monoclinic PdAuAg₄ (space group C2/m, No. 12) / DFT-PBEsol / density of states within about 0.2 eV of the Fermi energy: 0.273 states/eV per atom
Hf2TaWSi2 (space group Pmn21) / MACE-MPA-0 (machine-learned potential) / volume per atom: 17 Å3/atom
tetragonal Y₂MnAsO₈ (space group I4̄m2, No. 119) / DFT (LDA) / calculated VBM–CBM gap: 0.7 eV
tetragonal Mg₂Sc₂Ag₃Zn (space group P4̄m2, No. 115) / DFT-r2SCAN / lattice constant a: 4.711 angstrom / c lattice constant: 6.692 angstrom
tetragonal SrSiAs₂ (space group I4̄2d, No. 122), (110) facet, 7.5-Å-thick slab / DFT-HSE06 / specific surface energy: 0.5 J/m²
wurtzite magnesium telluride, Mg-site vanadium, 1 of 18 replaced / DFT-r2SCAN / net spin magnetic moment per cell: 3 Bohr magnetons / largest atomic spin magnetic moment: 2.734 Bohr magnetons
monoclinic Ti₆C₅F (space group C2/m, No. 12), neutral C-site vacancy (site 3 of 3), 36-atom supercell, referenced to the pure elements / DFT-PBEsol / ΔE_f: 1.6 eV
rhombohedral PdNi₆ (space group R3̄m, No. 166) / DFT (LDA) / net magnetization: 0.6 μB per atom
L10 AuCu (space group P4/mmm), Zn substituting for Cu, 1 in 16 / DFT-PBEsol / density of states within about 0.4 eV of the Fermi energy: 0.291 states/eV per atom
MgSc2B6 (space group P6/mmm), (10-10) surface, 9.3 Å film / DFT-PBEsol / WF: 3.9 eV
tetragonal Sc₅Bi₄Se (space group I4/mmm, No. 139) / DFT-HSE06 (remark: doubtful: it includes the strain energy of another functional's geometry) / formation energy: -1.0 eV/atom
hexagonal ditungsten nitride (space group P6₃/mmc, No. 194), neutral N-site vacancy, W-rich environment, 24 atoms per supercell / DFT-HSE06 (remark: doubtful: it includes the strain energy of another functional's geometry) / ΔE_f: 3.0 eV
cubic calcium hexafluorozirconate / DFT-r2SCAN / volume per atom: 19 Å3/atom
cubic CrSbSe (space group P2₁3, No. 198), neutral Sb-site vacancy, supercell size: 24 atoms / r²SCAN0 / calculated maximum bandgap in the neighbourhood of the Fermi energy: 1.097 eV / calculated E_gap (HOMO-LUMO): 1.097 eV / net spin magnetic moment per cell: 25 Bohr magnetons / largest atomic spin magnetic moment: 3.589 Bohr magnetons
tetragonal Pt₅Cu₄ (space group I4/mmm, No. 139), (100) facet, 8.1-Å-thick slab / MACE-MPA-0 (machine-learned potential) / specific surface energy: 1.6 J/m²
tetragonal IrRhGe₄ (space group I4₁/amd, No. 141), (110) facet, 4.2-Å-thick slab / DFT-PBEsol / WF: 4.7 eV
Ca3MnGa3Ge2 (space group P-62m), (10-10) surface, 18.1 Å film / DFT-PBEsol / density of states within about 0.2 eV of the Fermi energy: 0.474 states/eV per atom / spin polarisation near the Fermi level: -27.43 % / largest atomic spin magnetic moment: 3.330 Bohr magnetons
Ba3SrTa2O9 (space group P-3m1), C substituting for O (6-fold site), 11.1% C / DFT (LDA) / net spin magnetic moment per cell: 2 Bohr magnetons
orthorhombic Tm₂Ni₂Al (space group Immm, No. 71) / r²SCAN+SOC / density of states within about 0.2 eV of the Fermi energy: 1.572 states/eV per atom / largest atomic spin magnetic moment: 1.550 Bohr magnetons / maximum on-site orbital magnetic moment (absolute value): 0.855 Bohr magnetons
W2Cr (space group Cmcm), (001) surface, 6.5 Å film / DFT-r2SCAN / calculated VBM–CBM gap: 0.0 eV
Ni3CuAl2 (space group P4/mmm) / HISS / calculated VBM–CBM gap: 0.0 eV
tetragonal CaYRh₂ (space group P4/mmm, No. 123), (110) facet, 9.5-Å-thick slab / DFT-PBEsol / specific surface energy: 1.3 J/m²
Ta3W2Mo (space group P3m1), (11-20) surface, 6.8 Å film / rev-vdW-DF2 (remark: doubtful: it includes the strain energy of another functional's geometry) / specific surface energy: 3.2 J/m²
Hf2TaC2N (space group P3m1), (11-20) surface, 9.6 Å film / HSE12s / density of states within about 0.2 eV of the Fermi energy: 0.271 states/eV per atom
tetragonal Fe₅Si (space group P4/mmm, No. 123) / HSEsol / net magnetization: 2.2 μB per atom
monoclinic ordered PtS₁.₂₅Te₀.₇₅ (space group Pm, No. 6), neutral Pt-site vacancy (site 1 of 4), 24-atom supercell, referenced to the pure elements / r²SCAN+rVV10 / ΔE_f: 3.0 eV
Sr3AlO (space group Pm-3m) / DFT (LDA) / density of states within about 0.4 eV of the Fermi energy: 0.690 states/eV per atom
triclinic Hg₁₃Bi₂Se₉Te₆ (space group P1, No. 1), dopants close together / DFT (LDA) (remark: doubtful: it includes the strain energy of another functional's geometry) / E_int of the pair (< 0 for attraction): -0.661 eV
trigonal sodium hexafluoroiridate(IV) (space group P3̄1m, No. 162), neutral Ir interstitial, 27-atom supercell, referenced to the pure elements / DFT-r2SCAN (remark: doubtful) / ΔE_f: 2.8 eV
trigonal Y₂CF₂ (space group P3̄m1, No. 164), (112̄0) facet, 5.4-Å-thick slab / WC / ionization potential (IP): 2.4 eV
tetragonal Ru₂PtNiAl₄ (space group P4/mmm, No. 123), (110) facet, 8.5-Å-thick slab / DFT-HSE06 (remark: doubtful: it includes the strain energy of another functional's geometry) / specific surface energy: 2.1 J/m²
tetragonal ZrTiPd (space group P4/mmm, No. 123) / DFT (LDA) / calculated VBM–CBM gap: 0.0 eV